{"compound": "C11b MoSi2 with Co substituted on Mo sites at the (112)[1-10] symmetric tilt grain boundary", "system": "one impurity atom per 0.82 nm²", "method": "r2SCAN", "remark": "not checked against measurements", "lowest segregation energy, referenced to a substitutional site in bulk MoSi2 (negative values favour segregation) [eV]": -0.57}